First-principles data

* MoOCl3* + Si* → MoOCl2* + SiCl* over Mo(110) at an Si precoverage of 10.7 per nm², surface cell area 1.12 nm²: r2SCAN+rVV10//rev-vdW-DF2 (remark: the same calculation in rev-vdW-DF2 missed its lab check on clean surfaces' barriers; the surface itself rearranges) energy of the transition state less that on the clean surface, both relative to the gas 2.54 eV
* dissociation of adsorbed N2O into adsorbed NO and N on the Ru(0001) surface precovered with 1.9 MeCp ligands per nm², surface cell area 1.59 nm²: rev-vdW-DF2 (remark: this method missed its lab check on clean surfaces' barriers; the clean surface's value is doubtful; the clean surface's cell may differ in width) energy of the transition state less that on the clean surface, both relative to the gas -0.06 eV
* reaction Rh(acac)(cod)* → Rh(acac)* + cod* on Rh(111) precovered with 5.7 CO per nm², 1.57 nm² cell, acac: acetylacetonate, cod: 1,5-cyclooctadiene: r2SCAN+rVV10//rev-vdW-DF2 (remark: the same calculation in rev-vdW-DF2 missed its lab check on clean surfaces' barriers; the clean surface's value is doubtful; only an estimate, as no saddle converged; the slab's lower magnetic state isn't used; it binds differently on the clean surface) energy of the transition state less that on the clean surface, both relative to the gas 0.76 eV
* reaction Ir(C2H4)2(acac)* → Ir(C2H4)(acac)* + C2H4* on Ir(211) precovered with 2.2 B per nm², 1.82 nm² cell, acac: acetylacetonate: RPBE//rev-vdW-DF2 (remark: DFT didn't follow the whole path; the clean surface's value is doubtful) energy of the transition state less that on the clean surface, both relative to the gas 0.17 eV